First-principles data

crystal & system & theory & remark & activation barrier (from the adsorbed state) [eV] & transition-state energy (relative to the separated reactants) [eV] & reverse barrier [eV] & overall barrier (largest rise from any state to a later one) [eV] \\
\hline
(2×1) Si(100) with one hydrogen atom chemisorbed on each atom of the surface dimers & etch step (*Si)2(*SiH)SiH + HCl(g) → (*Si)2SiHCl + *SiH2 (HCl breaking the Si-Si dimer bond; doped with P; P in place of a subsurface Si, two bonds from the site), 1.18 nm² cell & HSE06-D3(BJ)//r²SCAN+rVV10 & r2SCAN+rVV10 missed its lab check on barriers; a state is metallic, and so sensitive to the k-mesh; for very heavy doping, and the dopant's effect is uncertain by about 0.1 eV; its electronic state is in doubt & 1.37 & 1.19 & 1.94 & 1.37 \\